HfSeH2 [R3m] / LDA / volume 11.3 Å³ per atom
Al$_{3}$GaN$_{2}$PAs [Cm] / PBEsol / volume 15.3 Å³ per atom
RbK2WS4 [I-42m] / PET-MAD-S 1.6 (machine-learned potential) / volume 30.2 Å³ per atom
Ca$_{2}$Mg$_{2}$SiGe [Pmc2$_{1}$] / HSE06 / volume 23.1 Å³ per atom